When InGaAsSb (Pmm2, no. 25) (uniaxial [100] strain of -1.2%) is calculated with DFT-LDA, the energy relative to the unstrained cell is 1.001 meV/atom and the uniaxial stress, positive in tension is -0.964 GPa. We ran DFT (PBE) on alpha-GaPO4 ((0001) in-plane biaxial strain of -1.5%) and found that its energy relative to the unstrained cell is 1.823 meV/atom and its mean in-plane stress, positive in tension is -1.097 GPa. We ran DFT-LDA on zinc-blende HgSe (F-43m) (+1.5% biaxial strain in the (001) plane) and found that its energy relative to the unstrained cell is 1.354 meV/atom and its mean in-plane stress, positive in tension is 0.548 GPa. When K3TaNb2O9 (Amm2, no. 38) ((100) in-plane biaxial strain of +3%) is calculated with DFT (PBEsol), the energy relative to the unstrained cell is 13.85 meV/atom and the mean in-plane stress, positive in tension is 5.107 GPa. When MgZnF4 (P-421m, no. 113) ((001) in-plane biaxial strain of +1%) is calculated with DFT (PBE), the energy relative to the unstrained cell is 0.720 meV/atom and the mean in-plane stress, positive in tension is 1.429 GPa. We ran PET-MAD-S 1.6 (machine-learned potential) on InAlBi2 (P-4m2, no. 115) ((001) in-plane biaxial strain of +0.8%) and found that its energy relative to the unstrained cell is 0.804 meV/atom and its mean in-plane stress, positive in tension is 0.457 GPa. We ran SevenNet-0 (machine-learned potential) on wilkmanite (Ni3Se4) ((010) plane strained biaxially by +4.5%, remaining dimensions unchanged) and found that its energy relative to the unstrained cell is 32.90 meV/atom and its mean in-plane stress, positive in tension is 6.270 GPa. We ran Tersoff (force field) on Ge3Si (R-3m, no. 166) ((0001) in-plane biaxial strain of +2%) and found that its energy relative to the unstrained cell is 10.15 meV/atom and its mean in-plane stress, positive in tension is 3.590 GPa. We ran PET-OMAD-S+D3(BJ) (machine-learned potential) on YSc2N3 (P-3m1, no. 164) (uniaxial [1-100] strain of -0.8%) and found that its energy relative to the unstrained cell is 0.850 meV/atom and its uniaxial stress, positive in tension is -2.917 GPa. When GaP ((001) in-plane biaxial strain of +0.8%) is calculated with MACE-MPA-0 (machine-learned potential), the energy relative to the unstrained cell is 0.998 meV/atom and the mean in-plane stress, positive in tension is 0.953 GPa. We ran PET-OMat-S (machine-learned potential) on NbMnFe4 (P-6m2, no. 187) ((0001) in-plane biaxial strain of +2%) and found that its energy relative to the unstrained cell is 6.988 meV/atom and its mean in-plane stress, positive in tension is 4.648 GPa. We ran DFT (PBE) on 4H-Ge (P63/mmc, no. 194) ((0001) in-plane biaxial strain of -3%) and found that its energy relative to the unstrained cell is 21.59 meV/atom and its mean in-plane stress, positive in tension is -5.126 GPa. We ran PET-OMat-S (machine-learned potential) on InN (uniaxial [1-100] strain of -0.75%) and found that its energy relative to the unstrained cell is 0.432 meV/atom and its uniaxial stress, positive in tension is -1.156 GPa. We ran PET-OMat-S (machine-learned potential) on Sn4Si4C5Ge3 (Pm, no. 6) ((100) in-plane biaxial strain of -2.25%) and found that its energy relative to the unstrained cell is 10.12 meV/atom and its mean in-plane stress, positive in tension is -4.303 GPa. When MnFe2Co2 (Fmmm, no. 69) ((001) in-plane biaxial strain of +0.75%) is calculated with MEAM (force field) (remark: doubtful: it relaxed to a cell whose proportions differ from the given one's by over 8%), the energy relative to the unstrained cell is 1.121 meV/atom and the mean in-plane stress, positive in tension is 2.057 GPa. When Cd6ZnS7 (I-4m2) (-1% biaxial strain in the (110) plane) is calculated with Stillinger-Weber (force field), the energy relative to the unstrained cell is 1.800 meV/atom and the mean in-plane stress, positive in tension is -1.223 GPa. When Cd5Se2Te3 (I-4m2) (+1.2% shear strain between [110] and [001]) is calculated with CHGNet 0.3.0 (machine-learned potential), the energy relative to the unstrained cell is 0.050 meV/atom and the shear stress is 0.042 GPa. We ran PET-OMat-S (machine-learned potential) on NaSb3O9 (P6/mmm, no. 191) ((0001) in-plane biaxial strain of -1%) and found that its energy relative to the unstrained cell is 3.432 meV/atom and its mean in-plane stress, positive in tension is -3.781 GPa. When Ga3AlN4 (Amm2, no. 38) (uniaxial [010] strain of +1%) is calculated with GFN1-xTB (tight binding), the energy relative to the unstrained cell is 0.570 meV/atom and the uniaxial stress, positive in tension is 1.415 GPa. When Y3AlO6 (Cm, no. 8) ((001) in-plane biaxial strain of -1.2%) is calculated with PET-OMAD-S (machine-learned potential), the energy relative to the unstrained cell is 2.556 meV/atom and the mean in-plane stress, positive in tension is -2.542 GPa. We ran DFT (PBE) on Sn2GeSi (R3m) (+2.4% biaxial strain in the (0001) plane) and found that its energy relative to the unstrained cell is 10.89 meV/atom and its mean in-plane stress, positive in tension is 2.425 GPa. When zinc-blende CdSe ((111) plane strained biaxially by +1.5%, remaining dimensions unchanged) is calculated with PBE+D4, the energy relative to the unstrained cell is 4.546 meV/atom and the mean in-plane stress, positive in tension is 1.621 GPa. We ran PET-OMAD-S (machine-learned potential) on SnSi4C5 (R3m, no. 160) (sheared by +2.25% between the [1-100] and [0001] axes) and found that its energy relative to the unstrained cell is 2.155 meV/atom and its shear stress is 2.646 GPa. We ran PET-OMat-S+D3(BJ) (machine-learned potential) on Sc2O3 (R3m, no. 160) (uniaxial [1-100] strain of -0.5%) and found that its energy relative to the unstrained cell is 0.131 meV/atom and its uniaxial stress, positive in tension is -0.702 GPa. When PtNiGeSi (P21, no. 4) (uniaxial [100] strain of -1.5%) is calculated with PET-OMat-S (machine-learned potential), the energy relative to the unstrained cell is 0.976 meV/atom and the uniaxial stress, positive in tension is -1.399 GPa. We ran RPBE+D4 on Mg2ZnO3 (P-3m1, no. 164) (-3.6% uniaxial deformation along [0001], cell otherwise fixed) and found that its energy relative to the unstrained cell is 12.61 meV/atom and its uniaxial stress, positive in tension is -11.85 GPa. We ran PET-OMAD-S (machine-learned potential) on Ag (R-3m, no. 166) (uniaxial [1-100] strain of -1.5%) and found that its energy relative to the unstrained cell is 1.608 meV/atom and its uniaxial stress, positive in tension is -2.020 GPa. We ran DFT (PBE) on GaSc2AlB2N6 (Cm, no. 8) (uniaxial [100] strain of +2%) and found that its energy relative to the unstrained cell is 2.302 meV/atom and its uniaxial stress, positive in tension is 3.701 GPa. When Li2TaNbO6 (R-3, no. 148) ((11-20) plane strained biaxially by -4.5%, remaining dimensions unchanged) is calculated with PET-MAD-S 1.6 (machine-learned potential), the energy relative to the unstrained cell is 55.80 meV/atom and the mean in-plane stress, positive in tension is -20.86 GPa. We ran GFN1-xTB (tight binding) on 413 MAX phase Ti4AlN3 (uniaxial [0001] strain of +1.5%) and found that its energy relative to the unstrained cell is 1.521 meV/atom and its uniaxial stress, positive in tension is 3.159 GPa. We ran rev-vdW-DF2 on TiSn3S7Se (P3m1, no. 156) (uniaxial [11-20] strain of -1.5%) and found that its energy relative to the unstrained cell is 1.791 meV/atom and its uniaxial stress, positive in tension is -1.745 GPa. When ZnO (uniaxial [11-20] strain of +1%) is calculated with DFT-LDA, the energy relative to the unstrained cell is 0.408 meV/atom and the uniaxial stress, positive in tension is 1.155 GPa.